1. single Al adatom on the Al_0.75Pd_0.25 surface alloy on Al(111) (alloyed in the top layer only): r2SCAN+rVV10 (remark: the added element's arrangement is assumed) distance to the nearest Al atom (at the easiest hop's saddle) 2.58 Å, height above the clean surface's outermost atom (at the easiest hop's saddle) 2.04 Å, magnitude of its Hirshfeld spin moment (at the easiest hop's saddle) 0.00 μB
2. a single O adatom on bare RuAl(110): rev-vdW-DF2 distance to the nearest Al atom (at the easiest hop's saddle) 1.78 Å, height above the clean surface's outermost atom (at the easiest hop's saddle) 1.24 Å, Bader charge (at the easiest hop's saddle) -1.22 e, magnitude of its Hirshfeld spin moment (at the easiest hop's saddle) 0.00 μB